Within PET-OMat-S (machine-learned potential), Ag₂BaO₂ in I4₁/amd, no. 141 is found to have a volume per atom of 19.3 A^3/atom. Within DFT-LDA, NaKRbP in F4̄3m, no. 216 is found to have a K0 of 25 GPa.